DFT results

A free-standing 2D crystal of indium telluride In₂Te₃ was studied in DFT (PBEsol), where its ΔEf equals -0.20 eV/atom.
the zinc bismuth niobium nitride Zn₂BiNbN₄ (Pm) was studied in revPBE (remark: doubtful: it includes the strain energy of another functional's geometry), where its ΔEf equals 0.13 eV/atom.
CSiV₂ (R3̄m) was studied in DFT-LDA (remark: doubtful: it includes the strain energy of another functional's geometry), where its ΔEf equals -0.49 eV/atom.
antiperovskite Ca₃OPb was studied in r2SCAN meta-GGA, where its ΔEf equals -1.78 eV/atom.
AlB₃N₄ (C2/m) was studied in PET-OMat-S (machine-learned potential) (remark: doubtful: it includes the strain energy of another functional's geometry), where its ΔEf equals -0.99 eV/atom.
the indium gallium aluminum arsenide InGaAlAs₃ (Imm2) was studied in r2SCAN meta-GGA (remark: doubtful: it includes the strain energy of another functional's geometry), where its ΔEf equals -0.47 eV/atom.
cubic double perovskite O₆Pb₂ScTa was studied in WC, where its ΔEf equals -2.60 eV/atom.
Within PET-MAD-S 1.6 (machine-learned potential), the molybdenum tantalum selenide MoTaSe₄ (P6̄m2) (remark: doubtful: it includes the strain energy of another functional's geometry) is found to have a ΔEf of -0.81 eV/atom.
Within DFT-LDA, C₂PbSi₂Sn (P3m1) (remark: doubtful: it includes the strain energy of another functional's geometry) is found to have a ΔEf of 0.07 eV/atom.
Within rev-vdW-DF2, AlB₂GaN₄ (P3m1) is found to have a ΔEf of -0.40 eV/atom.
Within AM05, Ta2TiNbV2C4 (Pm) is found to have a ΔEf of -0.64 eV/atom.
Within DFT (PBE), LuCo3Pt2Sb (R-3m) is found to have a ΔEf of -0.45 eV/atom.